Formula  Case  Functional  Remark  Result
cyclo[CH(CH₂CH₃)CH₂CH₂CH₂CH₂]* + * → cyclo[C(CH₂CH₃)CH₂CH₂CH₂CH₂]* + H* over Ni(111)  -  harmonic transition-state theory on r2SCAN+rVV10//rev-vdW-DF2  the same calculation in rev-vdW-DF2 missed its lab check on barriers  log10 of the forward rate constant in s⁻¹ (200 °C) 2.2; log10 of the forward rate constant in s⁻¹ (300 °C) 4.0; log10 of the forward rate constant in s⁻¹ (400 °C) 5.3; log10 of the backward rate constant in s⁻¹ (300 °C, per site at unit coverages) 8.2; log10 of the reaction probability per collision from the gas (300 °C) -4.9
(2×2) phase of fcc-site O on Ir(111) at 1/4 ML coverage  Cl atom (bonded to 2 Ir of the surface) of reacted SiCl4 (split into Cl3Si (on Ir and O) and Cl (on Ir)), coverage 0.98 per nm²  RPBE ΔSCF on r2SCAN+rVV10 geometries  its lab check passed, but had no case like this; other products may be lower  core-level Cl 2p3/2 binding energy (from the Fermi level, calibrated to one measured line) 198.19 eV
hcp Ru(10-10) with a flat, clean surface  cut with its top layer 0.78 Å above the next, 92 Å² surface cell  r2SCAN + Boltzmann transport  this method missed its lab check  diffuseness 1 - p of electron scattering (share of drift momentum lost, 0 if specular) 0.454; added resistivity times thickness per surface of a thick film (averaged over current directions) 3.07 μΩ cm nm; added resistivity times thickness per surface of a thick film (current along [1-210]) 3.34 μΩ cm nm; added resistivity times thickness per surface of a thick film (current along [0001]) 2.77 μΩ cm nm; diffuseness 1 - p of electron scattering (share of drift momentum lost, 0 if specular) (before relaxation) 0.388; added resistivity times thickness per surface of a thick film (if it were fully diffuse) 6.76 μΩ cm nm
the aqueous oxidation of the Ge-H bond of Ge(GeH3)2(SiH3)-H (a cluster model of SiGe) by peracetic acid  3 further explicit waters, etchant at 1 mol/L, one-step oxidation  ωB97M-V/SMD//B3LYP-D4  this method missed its lab check; the change with temperature is unreliable; B3LYP-D4 and ωB97M-V disagree, so the saddle may be misplaced; probably too high, as this functional overestimates saddles with a long O-O bond; ωB97M-V's barriers for Ge and SiGe are far above those from measured etch rates  Gibbs energy barrier at 80 °C (largest rise from the reactants or any minimum reached first) 130.7 kJ/mol; log10 of the Eyring rate per bond in s⁻¹ (80 °C, 1 mol/L of etchant) -6.5
amorphous InGaZnO4 (cooled at 3 K/ps)  O atom (bonded to 2 Ga and 2 Zn at 1.90 to 2.18 Å), defect-free, quenched sample 3  r2SCAN with semicore states  such values missed their lab check; a learned potential made the glass  quadrupole coupling C_Q of ¹⁷O 3.99 MHz
Ti(CH₃CH(CH₃)O)(NH)/TiN(100) (N/Ti-terminated)  -  r2SCAN+rVV10//rev-vdW-DF2  the same calculation in rev-vdW-DF2 missed its lab check  formation energy (against Ti(s), CH4(g), H2O(g), NH3(g) and H2(g)) -0.09 eV
Hf/N-terminated HfN(100) with adsorbed Hf(HBr)NBr  -  r2SCAN+rVV10//rev-vdW-DF2  the same calculation in rev-vdW-DF2 missed its lab check; the program warned about an electronic state  formation energy (against Hf(s), HBr(g), NH3(g) and H2(g)) -3.44 eV
amorphous In-Ga-Zn-O (In:Ga:Zn = 3:1:1)  O atom (bonded to 3 In and 1 Ga at 1.87 to 2.30 Å), defect-free, quenched sample 3  r2SCAN with semicore states  such values missed their lab check; a learned potential made the glass  quadrupole coupling C_Q of ¹⁷O 2.69 MHz
wurtzite AlN with La on 16.7% of the cation sites  (0001) film at +1% biaxial strain, one quasi-random Al40La8N48 cell  LDA  the same calculation in r2SCAN+rVV10 missed its lab check  optical permittivity perpendicular to c 5.57; optical permittivity along c 5.67
the gas-phase dissociative ionization e⁻ + GaClI → GaCl⁺ + I + 2 e⁻  -  r2SCAN-D4//ωB97X-D3(BJ)  not checked against measurements  thermochemical threshold energy at 0 K 10.96 eV
Co(0001) with adsorbed CH₃CCH₂  -  RPBE//rev-vdW-DF2  the same calculation in rev-vdW-DF2 missed its lab check; some starts fell apart, so it may be short-lived  formation energy (against CH4(g) and H2(g)) 3.59 eV
a-SiO₂ surface, OH coverage 4.1 nm⁻²  etch step (*O)3Si(OH) + HF(g) + NH3(g) → (*O)3SiF + H2O(g) + NH3(g) (HF replacing OH, with NH3 as the proton's relay), at a site where one Si atom starts bonded to O at 1.60, O at 1.63, O at 1.64, O at 1.64 Å, 1.45 nm² cell  ωB97M-V//r2SCAN+rVV10  not checked against measurements; one patch of a glass that a learned potential made; one site of one small amorphous model; the surface is metastable, as it has a lower form  co-adsorption energy of both molecules before reaction (negative if bound) -1.62 eV; reaction energy (from the separated reactants to the separated products) -0.24 eV; reaction energy (from the separated reactants to the adsorbed products, before desorption) -1.02 eV; desorption energy of both gaseous products 0.78 eV
one Rh atom on free-standing monolayer h-BN with a Stone-Wales defect  where it lands from above, in a periodic sheet of 72 atoms  r2SCAN+rVV10  the atom heals the defect  highest filled level relative to the vacuum (on the atom's side) -4.61 eV; lowest empty level relative to the vacuum (on the atom's side) -3.24 eV
tetragonal Hf₀.₅Zr₀.₅O₂:Si (P42/nmc, Si at 6.25% of cations)  clamped to the polar phase's (001) plane at +2% biaxial strain, in its own lowest orientation, one quasi-random Hf15Zr15Si2O64 cell  HSE06 on r2SCAN+rVV10 geometries  not checked against measurements; the tetragonal cell is distorted, and is tetragonal only on average  calculated band gap (counting any defect levels) 5.7 eV
gas-phase reaction e + TeOBr₂ → TeOBr + Br⁺ + 2e  -  CCSD(T)//ωB97X-D3(BJ)  not checked against measurements  thermochemical threshold energy at 0 K 13.74 eV
amorphous Ga₂O₃ (a-Ga₂O₃)  O atom (bonded to 3 Ga at 1.84 to 1.94 Å), defect-free, quenched sample 3  r2SCAN  such values missed their lab check; a learned potential made the glass  quadrupole coupling C_Q of ¹⁷O 4.03 MHz; field-gradient asymmetry η 0.10